Computed values

formula, system, theory, remark, "effective coordination number in cation layer 1 from the surface, averaged over both faces", "effective coordination number in cation layer 2 from the surface, averaged over both faces", "effective coordination number in cation layer 3 from the surface, averaged over both faces"
unsupported 6-cation-layer Hf₀.₅Zr₀.₅O₂ (100) slab cleaved from the antipolar Pbca phase, "alternating Hf/Zr planes, coverage of 2 O_ads (peroxo) per 27 Å² per side, indexed to a 10.0 × 5.2 × 5.1 Å cell", r2SCAN+rVV10, not checked against measurements, 6.5, 6.7, 6.8
freestanding (111)-oriented cubic fluorite CeO₂ (Fm-3m) film 5 cation layers thick, "double-sided HF adsorption, 3 per side per 51 Å² cell", r2SCAN+rVV10, not checked against measurements, 7.2, 8.0, 8.0